DFT results

crystal; case; method; energy of mixing from SnGeSb4Te8 and SnGeSb4Se8 as such sheets [meV/atom]
SnGeSb4Te2Se6; freestanding sheet; PET-OMAD-S (machine-learned potential); 24.40
SnGeSb4Te6Se2; freestanding sheet; PBEsol; 11.33